Simulation summary

When L21 Ni2MnSi is calculated with DFT (r2SCAN), the mass per unit volume is 7.33 g/cc, the E_hull (compound itself excluded from the hull) is 70 meV/atom, the cohesive energy of the solid is 4.74 eV per atom and the DOS at EF is 0.50 per eV per atom.
We ran DFT (r2SCAN) on Ge-fresnoite (Ba2TiGe2O8) (P4bm, No. 100) and found that its enthalpy of formation is -2.70 eV per atom.
When W4Cr (I4/m, No. 87) is calculated with DFT (r2SCAN), the computed energy band gap is 0.00 eV.
When Zr2N2Se (P-3m1) (temperature: 300) is calculated with Boltzmann equation in PET-MAD (on a structure that the potential relaxed and DFT didn't), the phonon mean-free-path at a normalised accumulated thermal conductivity of 0.5 at 300 K (Peierls–Boltzmann equation, ML interatomic potential) is 34.5 nm.